First-principles data

Task: estimate the DFT (r2SCAN) result for a (0001)-oriented surface of Ti4GaC3 MAX phase.
Answer: surface energy 2.26 J/m²

Q: What does DFT (r2SCAN) give for a (11-20)-oriented surface of Ca2Cu9Zn8 (R-3m, #166)?
A: The surface energy is 1.21 J/m².

Q: What does DFT (r2SCAN) give for the (051) surface of WPt2 (Immm)?
A: The surface energy is 2.63 J/m².

Q: What does DFT (PBEsol) give for a (10-12)-oriented surface of AlZr4N3 (P63/mmc, #194)?
A: The surface energy is 2.07 J/m².

Task: estimate the r2SCAN+rVV10 result for the (100) surface of RbAgH3 (I4/mmm).
Answer: surface energy 0.23 J/m²

Task: estimate the DFT (r2SCAN) result for a (10-17)-oriented surface of Rb4Pt3S5 (R3c, #161) (remark: may be polar).
Answer: surface energy 0.36 J/m²

Q: What does r2SCAN+rVV10 give for the (211) surface of TlAuS2 (I-42d) (remark: perhaps lowered by a distortion)?
A: The surface energy is 0.25 J/m².

Task: estimate the r2SCAN+rVV10 result for a (100)-oriented surface of Tl2GeTe4 (Pnma, #62).
Answer: surface energy 0.29 J/m²

Q: What does DFT (r2SCAN) give for a (211)-oriented surface of Rh2O3(II)-type diindium trioxide?
A: The surface energy is 1.41 J/m².

Q: What does r2SCAN+rVV10 give for a (100)-oriented surface of LiMg2SbP (Cmcm, #63)?
A: The surface energy is 0.60 J/m².

Task: estimate the r2SCAN+U result for a (001)-oriented surface of MnRh2O4 (Pnma, #62).
Answer: surface energy 1.36 J/m²

Task: estimate the DFT (r2SCAN) result for a (01-12)-oriented surface of Nd3Dy3Pb2C2 (R-3m, #166).
Answer: surface energy 0.95 J/m²

Q: What does DFT (r2SCAN) give for a (10-12)-oriented surface of ErMg2S3 (P-3m1, #164)?
A: The surface energy is 0.58 J/m².

Task: estimate the DFT (r2SCAN) result for a (321)-oriented surface of SrLa2O4 (I-42d, #122).
Answer: surface energy 0.97 J/m²

Q: What does DFT (r2SCAN) give for a (201)-oriented surface of ordered K0.5Na4.5InO4 (Pnma, #62) (remark: may be polar)?
A: The surface energy is 0.78 J/m².

Task: estimate the r2SCAN+rVV10 result for a (11-20)-oriented surface of Bi2GaAsTe6 (P3m1, #156).
Answer: surface energy 0.43 J/m²

Task: estimate the DFT (r2SCAN) result for the (001) surface of Li2MgNb4O8 (P2/m).
Answer: surface energy 0.93 J/m²

Task: estimate the DFT (r2SCAN) result for a (201)-oriented surface of actinium sesquioxide (Ac2O3) (C2/m, #12).
Answer: surface energy 0.87 J/m²

Q: What does DFT (r2SCAN) give for a (101)-oriented surface of Fe3Ni3B2 (P21, #4)?
A: The surface energy is 2.48 J/m².

Task: estimate the DFT (r2SCAN) result for a (101)-oriented surface of HfNb14O33 (P-4m2, #115).
Answer: surface energy 0.99 J/m²

Q: What does DFT (r2SCAN) give for a (21-31)-oriented surface of rhombohedral Lu6MoO12?
A: The surface energy is 1.03 J/m².

Q: What does DFT (r2SCAN) give for a (0001)-oriented surface of Tc2IrN (P-6m2, #187)?
A: The surface energy is 1.64 J/m².

Q: What does r2SCAN+rVV10 give for the (01-18) surface of BiAsTe2S (R3m)?
A: The surface energy is 0.32 J/m².

Q: What does DFT (r2SCAN) give for a (001)-oriented surface of Ag2ZnTiSe4 (I-42m, #121) (remark: may be polar)?
A: The surface energy is 0.97 J/m².